| compound | system | method | remark | result |
|---|---|---|---|---|
| N dangling bond (backed by two Si) near the interface of Si3N4 on the polar faces of Al0.25Ga0.75N | 3.3 Å into the amorphous Si3N4 from interface 1, the metal face, (0001), of Al0.25Ga0.75N against Si3N4, total charge 0, reaction: N• + H2 → N-H + H | r2SCAN meta-GGA | one path at one site in one model; not checked against measurements | Ea,fwd 0.19 eV; reverse barrier 0.69 eV; reaction energy ΔEr (EFS − EIS) -0.50 eV |
| an O vacancy near the interface of SiO2 on Si(001) (model 2) | 1.4 Å into the Si from interface 1, total charge 0, reaction: Si-Si + H2 → Si-H + H-Si | r2SCAN+rVV10 | one path at one site in one model; may include a change elsewhere in the stack; the reactants have a lower arrangement; not checked against measurements | Ea,fwd 2.08 eV; reaction energy ΔEr (EFS − EIS) 0.30 eV |
| a regular O atom near the interface of amorphous SiO2 on amorphous InGaZnO4 | 3.2 Å into the amorphous SiO2 from interface 1, total charge +1, reaction: O-H → H on another O, sought towards the channel's middle | HSE06 hybrid DFT | one path at one site in one model; may include a change elsewhere in the stack; not checked against measurements | Ea,fwd 0.78 eV; reverse barrier 1.94 eV; reaction energy ΔEr (EFS − EIS) -1.16 eV |
| As dangling bond with one As, one Ga and one In back-bond near the Al2O3/As-terminated In0.5Ga0.5As(001) interface | 1.4 Å into the In0.5Ga0.5As from interface 2, the lower As-terminated (001) face of In0.5Ga0.5As against Al2O3, total charge 0, reaction: As-H → bare As + H on a nearby anion | HISS | one path at one site in one model; not checked against measurements | Ea,fwd 0.77 eV; reverse barrier 0.20 eV; reaction energy ΔEr (EFS − EIS) 0.56 eV |
| DB_Si (back-bonded to 1 Ge + 1 O + 1 Si) in the near-interface region of SiO2/Si0.5Ge0.5(001) with Si0.5Ge0.5 strained in plane to Si | 0.7 Å into the Si0.5Ge0.5 from interface 2, total charge 0, reaction: Si-H → bare Si + H in a nearby bond | r2SCAN meta-GGA | one path at one site in one model; the same calculation in HSE06 missed its lab check | Ea,fwd 2.87 eV; reverse barrier 0.76 eV; reaction energy ΔEr (EFS − EIS) 2.11 eV |
| Si dangling-bond defect (nearest neighbors: two O, one Si) near the Si0.75Ge0.25(110)/SiO2 interface with the Si0.75Ge0.25 epitaxially strained to Si | 1.4 Å into the amorphous SiO2 from interface 1, total charge 0, reaction: Si-H + H′2 → Si-H′ + HH′ | HISS | one path at one site in one model; the same calculation in HSE06 missed its lab check | Ea,fwd 2.18 eV; reverse barrier 2.57 eV; reaction energy ΔEr (EFS − EIS) -0.39 eV |
| a Si dangling bond (backed by two C and one N) near the interface of nitrided SiO2 on 4H-SiC(11-20) | 0.6 Å into the 4H-SiC from interface 2, total charge 0, reaction: Si-H → bare Si + H on a nearby anion | HISS | one path at one site in one model; the same calculation in HSE06 missed its lab check | Ea,fwd 3.53 eV; reverse barrier 1.61 eV; reaction energy ΔEr (EFS − EIS) 1.92 eV |
| O vacancy near the interface of amorphous SiO2 on monolayer MoS2 | 2.5 Å into the amorphous SiO2 from interface 1, total charge +1, reaction: Si-H-Si → Si-Si + H on a nearby anion | r2SCAN+rVV10 | one path at one site in one model; may include a change elsewhere in the stack; not checked against measurements | Ea,fwd 2.79 eV |
| intact Ga–O bond near the amorphous Al2O3/amorphous InGa3Zn2O8 interface | 1.3 Å into the amorphous Al2O3 from interface 1, total charge 0, reaction: among the atoms of Ga-O + H2, a step that breaks H-H and forms O-H and Al-H | r2SCAN+rVV10 | one path at one site in one model; a more direct path may be much lower; a higher saddle may be missing; not checked against measurements | Ea,fwd 1.50 eV; reverse barrier 0.58 eV |
| a Si dangling bond (backed by two Si and one O) near the interface of Al2O3 on Si(001) | 0.6 Å into the Si from interface 1, the upper (001) face of Si against Al2O3, total charge 0, reaction: Si• + H2O → Si-OH + H | HISS | one path at one site in one model; the released atom ends up bonded, not free; an end point may not be fully relaxed; more than one step, with one saddle converged; the path dips below its start; not checked against measurements | Ea,fwd 0.42 eV |
| Si2N2O layer on Si(001) | Si dangling bond (backed by three Si, a centre of the Pb family) near the interface, 0.8 Å into the Si from interface 1, total charge 0, reaction: Si• + HF → Si-F + H | HSE06 hybrid DFT | one path at one site in one model; the released atom ends up bonded, not free; an end point may not be fully relaxed; the path dips below its start; not checked against measurements | Ea,fwd 0.84 eV; reaction energy ΔEr (EFS − EIS) -0.99 eV |
| trivalent silicon defect (neighbors: 2 Ge + 1 O) near the interface of Si-lattice-matched strained Si0.75Ge0.25(001) with a HfO2-on-SiO2 dielectric | 0.4 Å into the Si0.75Ge0.25 from interface 4, the lower (001) face of Si0.75Ge0.25 against SiO2, total charge 0, reaction: Si-H + H′2 → Si-H′ + HH′ | HISS | one path at one site in one model; the reactants have a lower arrangement; the same calculation in HSE06 missed its lab check | Ea,fwd 1.86 eV; reaction energy ΔEr (EFS − EIS) -0.64 eV |
| vacant O site near the interface of amorphous Al2O3 on bixbyite-phase In2O3(001) | 2.4 Å into the bixbyite In2O3 from interface 1, total charge 0, reaction: the O vacancy + H2 → 2 H on its cations | HISS | one path at one site in one model; not checked against measurements | Ea,fwd 0.40 eV |
| threefold-coordinated Ge atom with one dangling bond and three Ge neighbours, near the interface between SiO2 and Ge(001) | 0.7 Å into the Ge from interface 1, total charge 0, reaction: Ge• + HF → Ge-F + H | HSE06 hybrid DFT | one path at one site in one model; the released atom ends up bonded, not free; an end point may not be fully relaxed; not checked against measurements | Ea,fwd 1.86 eV; reverse barrier 1.18 eV; reaction energy ΔEr (EFS − EIS) 0.69 eV |
| N dangling bond (backed by two Si) near the interface of Si3N4 on the polar faces of GaN | 3.3 Å into the amorphous Si3N4 from interface 2, the N face, (000-1), of GaN against Si3N4, total charge 0, reaction: N• + H2 → N-H + H | HSE06 hybrid DFT | one path at one site in one model; the released atom ends up bonded, not free; more than one step, with one saddle converged; not checked against measurements | Ea,fwd 0.38 eV |
| intact Zr–O bond near the amorphous ZrO2/amorphous SiO2 interface | 2.1 Å into the amorphous ZrO2 from interface 1, total charge 0, reaction: Zr-O + H2 → Zr-H + H-O | r2SCAN+rVV10 | one path at one site in one model; not checked against measurements | Ea,fwd 2.23 eV; reverse barrier 0.32 eV; reaction energy ΔEr (EFS − EIS) 1.91 eV |
| a Si dangling bond (backed by two Si and one O) near the interface of HfO2/SiO2 on Si(001) | 0.6 Å into the Si from interface 1, the upper (001) face of Si against SiO2, total charge 0, reaction: Si-H + HF → Si-F + H2 | r2SCAN+rVV10 | one path at one site in one model; not checked against measurements | Ea,fwd 0.77 eV; reverse barrier 2.70 eV; reaction energy ΔEr (EFS − EIS) -1.93 eV |
| near-interface N dangling bond back-bonded to two Al and one Ga for SiO2 on polar Al0.25Ga0.75N faces | 0.8 Å into the Al0.25Ga0.75N from interface 2, the N face, (000-1), of Al0.25Ga0.75N against SiO2, total charge 0, reaction: N• + H2 → N-H + H | RPBE | one path at one site in one model; not checked against measurements | Ea,fwd 0.00 eV; reverse barrier 0.40 eV; reaction energy ΔEr (EFS − EIS) -0.40 eV |
| dangling bond on a Ga atom back-bonded to two As and one O, near the interface between Al2O3 and GaAs(001) terminated by Ga | 0.5 Å into the GaAs from interface 2, the lower cation-terminated (001) face of GaAs against Al2O3, total charge +1, reaction: Ga-H + H on an anion → bare Ga + H2 | r2SCAN meta-GGA | one path at one site in one model; not checked against measurements | Ea,fwd 0.77 eV; reverse barrier 0.28 eV; reaction energy ΔEr (EFS − EIS) 0.50 eV |
| regular Ga-O bond near the interface of amorphous SiO2 on β-Ga2O3(010) | 1.5 Å into the β-Ga2O3 from interface 1, total charge 0, reaction: Ga-O + H2 → Ga-H + H-O | r2SCAN+rVV10 | one path at one site in one model; not checked against measurements | Ea,fwd 1.28 eV; reverse barrier 0.71 eV; reaction energy ΔEr (EFS − EIS) 0.57 eV |
| unsaturated bond on a Si atom bonded to three C atoms, close to the interface of Al2O3 on 4H-SiC(0001) | 0.8 Å into the 4H-SiC from interface 1, the Si face, (0001), of 4H-SiC against Al2O3, total charge 0, reaction: Si-H → bare Si + H in a nearby bond | HSE06 hybrid DFT | one path at one site in one model; the bonds that change differ from those named; this method missed its lab check | Ea,fwd 4.21 eV; reverse barrier 0.42 eV; reaction energy ΔEr (EFS − EIS) 3.79 eV |
| Si dangling-bond defect of the N_2O≡Si type near the interface of Si4O5N2 on Si(001) | 4.1 Å into the amorphous Si4O5N2 from interface 1, total charge 0, reaction: Si• + HF → Si-F + H | RPBE | one path at one site in one model; not checked against measurements | Ea,fwd 2.14 eV; reverse barrier 1.33 eV; reaction energy ΔEr (EFS − EIS) 0.82 eV |
| N dangling bond (backed by three Ga) near the interface of SiO2 on the polar faces of GaN | 0.8 Å into the GaN from interface 2, the N face, (000-1), of GaN against SiO2, total charge 0, reaction: N• + H2 → N-H + H | r2SCAN meta-GGA | one path at one site in one model; the reactants have a lower arrangement; not checked against measurements | Ea,fwd 0.03 eV; reaction energy ΔEr (EFS − EIS) -0.62 eV |
| intact Al–O bond near the amorphous Al2O3/amorphous InGaZnO4 interface | 0.3 Å into the amorphous InGaZnO4 from interface 1, total charge 0, reaction: among the atoms of Al-O + HF, a step that breaks In-O, In-O, In-O, In-O, In-O, O-Al and O-H and forms In-F, In-O, In-O, In-O, In-O, O-Al and O-H | r2SCAN+rVV10 | one path at one site in one model; a more direct path may be much lower; may include a change elsewhere in the stack; not checked against measurements | Ea,fwd 1.79 eV; reverse barrier 1.56 eV |
| near-interface N-Ga3 dangling bond for Al2O3 on GaN(0001) | 1.1 Å into the GaN from interface 2, the N face, (000-1), of GaN against Al2O3, total charge 0, reaction: N• + H2 → N-H + H | r2SCAN meta-GGA | one path at one site in one model; the start was held apart, and is no minimum; the released atom ends up bonded, not free; a doubtful saddle; no saddle lies above both ends; not checked against measurements | Ea,fwd 0.00 eV |
| Ge dangling bond backed by two O and one Ge near the GeO2/Ge(001) interface (model 2) | 1.1 Å into the amorphous GeO2 from interface 1, total charge 0, reaction: Ge• + H2 → Ge-H + H | HISS | one path at one site in one model; not checked against measurements | Ea,fwd 1.14 eV |
| an O vacancy near the interface of amorphous HfO2 on amorphous In3GaZn2O8 | 0.0 Å into the amorphous HfO2 from interface 2, total charge +1, reaction: H in the O vacancy → the vacancy + H on a nearby anion | HISS | one path at one site in one model; the reactants have a lower arrangement; not checked against measurements | Ea,fwd 1.49 eV |
| gallium dangling bond back-bonded to three arsenic atoms near the interface of HfO2 with the (110) surface of GaAs | 1.0 Å into the GaAs from interface 2, the lower (110) face of GaAs against HfO2, total charge 0, reaction: Ga• + H2 → Ga-H + H | r2SCAN meta-GGA | one path at one site in one model; the released atom ends up bonded, not free; not checked against measurements | Ea,fwd 0.53 eV; reverse barrier 0.58 eV; reaction energy ΔEr (EFS − EIS) -0.05 eV |